DFT results

r²SCAN+rVV10 gives parallel-stacked bilayer WS₂ in AbA BcB registry (site letters run upward, anions uppercase, doped between two symmetric gate electrodes, Fermi statistics at 300 K, nuclei fixed, step = V_above − V_below with each vacuum potential extrapolated to mid-height between the outermost atoms) (remark: this method missed its lab check) an electrostatic potential step at ne = 3×10¹³ cm⁻² of -14.2 mV.
DFT-LDA gives a 3-layer InSe slab with the stacking sequence AbbA BccB CaaC (site letters run upward, anions uppercase, doped between two symmetric gate electrodes, Fermi statistics at 300 K, nuclei fixed, step = V_above − V_below with each vacuum potential extrapolated to mid-height between the outermost atoms) (remark: the same calculation in r2SCAN+rVV10 missed its lab check) an electrostatic potential step at ne = 3×10¹³ cm⁻² of -38.5 mV.
DFT-LDA gives a 4-layer stack of H-MoTe2 in AbA BcB AbA BcB stacking (sites lettered from the bottom, anions in capitals, doped by two symmetric gates, carriers at 300 K, atoms held fixed, steps are vacuum above minus below, each extrapolated to the plane midway between the outermost atoms) (remark: the same calculation in r2SCAN+rVV10 missed its lab check) an electrostatic potential step at ne = 3×10¹³ cm⁻² of -53.7 mV.
rev-vdW-DF2 with spin-orbit coupling gives bilayer α-In₂Se₃ with AbBcA BaCcB stacking (tetrahedral sides facing away from each other) (site letters run upward, anions uppercase, doped between two symmetric gate electrodes, Fermi statistics at 300 K, nuclei fixed, step = V_above − V_below with each vacuum potential extrapolated to mid-height between the outermost atoms) (remark: the same calculation in r2SCAN+rVV10 missed its lab check) an electrostatic potential step at ne = 3×10¹³ cm⁻² of 21.2 mV.
DFT-LDA predicts that parallel-stacked bilayer MoSe₂ in AbA BcB registry (site letters run upward, anions uppercase, doped between two symmetric gate electrodes, Fermi statistics at 300 K, nuclei fixed, step = V_above − V_below with each vacuum potential extrapolated to mid-height between the outermost atoms) (remark: the same calculation in r2SCAN+rVV10 missed its lab check) has an electrostatic potential step at ne = 3×10¹³ cm⁻² of -40.2 mV.